Within HSE06 hybrid DFT, Mg3PbZn2S6 (No. 1) (remark: doubtful: it includes the strain energy of another functional's geometry) is found to have a formation energy of -1.1 eV per atom.

Within WC, Sc3InO6 (R3) (remark: doubtful: it includes the strain energy of another functional's geometry) is found to have a formation energy of -3.3 eV per atom.

Within GGA-PBEsol, Mg4P2ClI (R-3m) is found to have a formation energy of -0.9 eV per atom.

Within r2SCAN meta-GGA, ZnIn2GeO6 (P-6m2) is found to have a formation energy of -1.7 eV per atom.